DFT results

Sc2ZrNiCu2Al3 (space group Amm2, no. 38), C_i^0 center, 36-atom host supercell, chemical potentials taken from the elemental phases
functional: r2SCAN+rVV10+SOC
remark: doubtful: it includes the strain energy of another functional's geometry
defect formation energy: 0.1 eV

Li2PbSnS2Se2 (space group C2, no. 5), V_S^0 center, 32-atom host supercell, chemical potentials taken from the elemental phases
functional: PET-OMAD-S (machine-learned potential)
defect formation energy: 1.4 eV

La3Au8In3 (space group P-1, no. 2), Au_La^0 center (17-fold site), 28-atom host supercell, chemical potentials taken from the elemental phases
functional: HSE06
remark: doubtful: it includes the strain energy of another functional's geometry
defect formation energy: 3.4 eV

MoPt2Si3 (space group Pmc2_1, no. 26), Mo_i^0 center, 24-atom host supercell, chemical potentials taken from the elemental phases
functional: TM
remark: doubtful: it includes the strain energy of another functional's geometry
defect formation energy: 4.0 eV

NaAuO2 (space group P2_1/m, no. 11), Au_i^0 center, 32-atom host supercell, chemical potentials taken from the elemental phases
functional: SCAN
remark: doubtful: it includes the strain energy of another functional's geometry
defect formation energy: 2.7 eV

Rh2Ni5Al7 (space group P2/m, no. 10), V_Al^0 center (site 4 of 4), 28-atom host supercell, chemical potentials taken from the elemental phases
functional: HSE06
remark: doubtful: it includes the strain energy of another functional's geometry
defect formation energy: 2.8 eV

Mo2SSe3 (space group P3m1, no. 156), V_S^0 center, 24-atom host supercell, chemical potentials taken from the elemental phases
functional: LDA
remark: doubtful: it includes the strain energy of another functional's geometry
defect formation energy: 3.9 eV

Pt5PdGe2Si (space group Cm, no. 8), Pt_Ge^0 center, 27-atom host supercell, chemical potentials taken from the elemental phases
functional: HSE06
remark: doubtful: it includes the strain energy of another functional's geometry
defect formation energy: 2.5 eV

Cs2NbBr2I4 (space group I4/mmm, no. 139), V_Cs^0 center, 36-atom host supercell, chemical potentials taken from the elemental phases
functional: r2SCAN
defect formation energy: 3.2 eV

CaMgSc4O8 (space group R3m), neutral O vacancy (next to 1 Ca, 1 Mg and 2 Sc), 28-atom cell, from the pure elements
functional: MACE-MPA-0 (machine-learned potential)
defect formation energy: 6.8 eV

Sc5CuS8 (space group F-43m, no. 216), Cu_S^0 center (next to 1 Cu and 3 Sc), 28-atom host supercell, chemical potentials taken from the elemental phases
functional: r2SCAN+D3(BJ)
defect formation energy: 5.0 eV

TaBSe (space group R-3m, no. 166), V_Ta^0 center, 24-atom host supercell, chemical potentials taken from the elemental phases
functional: optB86b-vdW
remark: doubtful: it includes the strain energy of another functional's geometry
defect formation energy: 4.5 eV

InAl7N8 (space group Cm, no. 8), V_Al^0 center (site 4 of 5), 32-atom host supercell, chemical potentials taken from the elemental phases
functional: PBEsol
remark: doubtful
defect formation energy: 9.4 eV

Na3B20 (space group Cmmm, no. 65), V_B^0 center (site 2 of 6), 46-atom supercell, B-rich conditions
functional: r2SCAN+D3(BJ)-ATM
defect formation energy: 3.9 eV

Zr3Ti3Au2 (space group Pmm2, no. 25), V_Au^0 center (site 1 of 2), 32-atom host supercell, chemical potentials taken from the elemental phases
functional: WC
remark: doubtful: it includes the strain energy of another functional's geometry
defect formation energy: 4.4 eV

In2GaAs3 (space group P2_1, no. 4), Ga_In^0 center (site 2 of 2), 24-atom host supercell, chemical potentials taken from the elemental phases
functional: PET-OMat-S+D3(BJ) (machine-learned potential)
defect formation energy: -0.2 eV

Sc5Ga2Te (space group Fmmm, no. 69), V_Te^0 center, 32-atom host supercell, chemical potentials taken from the elemental phases
functional: r2SCAN
defect formation energy: 4.1 eV

RhPdNiAl (space group F-43m, no. 216), Pd_Al^0 center, 32-atom host supercell, chemical potentials taken from the elemental phases
functional: r2SCAN+rVV10
remark: doubtful: it includes the strain energy of another functional's geometry
defect formation energy: 2.4 eV

Ca3Sn (space group P63/mmc), neutral Ca-on-Sn antisite, 24-atom cell, Sn-rich
functional: r2SCAN+SOC
defect formation energy: 4.9 eV

Sn4Si4CGe7 (space group Pm, no. 6), V_Si^0 center (site 3 of 4), 32-atom host supercell, chemical potentials taken from the elemental phases
functional: LDA
remark: doubtful: it includes the strain energy of another functional's geometry
defect formation energy: 1.6 eV

LaNi4Si (space group Cmmm, no. 65), V_Si^0 center, 36-atom host supercell, chemical potentials taken from the elemental phases
functional: PET-OMAD-S (machine-learned potential)
defect formation energy: 3.1 eV

Zn4STe3 (space group P1, no. 1), V_Te^0 center (site 1 of 3), 32-atom host supercell, chemical potentials taken from the elemental phases
functional: r2SCAN
defect formation energy: 3.1 eV

CdHg2Te3 (space group Pmm2, no. 25), V_Hg^0 center (site 3 of 3), 24-atom host supercell, chemical potentials taken from the elemental phases
functional: MACE-MPA-0 (machine-learned potential)
defect formation energy: 1.0 eV

MgAuF5 (space group P-1), neutral Au-on-Mg antisite, 28-atom cell, from the pure elements
functional: r2SCAN+D3(BJ)
defect formation energy: 9.2 eV